DFT results

Within transition-state theory on r²SCAN+rVV10, the reaction Ru(EtCp)2 → C14H17Ru* + H* (by C-H scission; Ru(EtCp)2 = bis(ethylcyclopentadienyl)ruthenium) on bare NiAl(110) surface (0.92 nm² supercell, gas pressure 10 Pa) (remark: this method missed its lab check on sticking probabilities; crowded by its periodic images) is found to have a Arrhenius activation energy of the reaction from the adsorbed state (250 °C) of 0.63 eV, a log10 of the prefactor of the reaction from the adsorbed state in s⁻¹ (250 °C) of 12.7, a log10 of the rate constant of the reaction from the adsorbed state in s⁻¹ (250 °C) of 6.6, a log10 of the reverse rate constant in s⁻¹ (250 °C) of 10.5 and a log10 of the reaction probability per collision (250 °C) of -2.1. Within transition-state theory on rev-vdW-DF2//r²SCAN+rVV10, the reaction Al(iBu)3 → C12H26Al* + H* (by C-H scission; Al(iBu)3 = triisobutylaluminium) at a full inhibitor layer of butanethiol (bound by BuSH → C4H9S* + ½ H2; 5.9 per nm²), less one molecule per cell, on clean (110) surface of molybdenum (1.54 nm² supercell, gas pressure 10 Pa) (remark: not checked against measurements; an unconfirmed saddle; with estimated vibrations) is found to have a Arrhenius activation energy of the reaction from the adsorbed state (250 °C) of 1.34 eV, a log10 of the rate constant of the reaction from the adsorbed state in s⁻¹ (250 °C) of -1.0, a log10 of the reverse rate constant in s⁻¹ (250 °C) of 6.2 and a log10 of the reaction probability per collision (250 °C) of -15.3.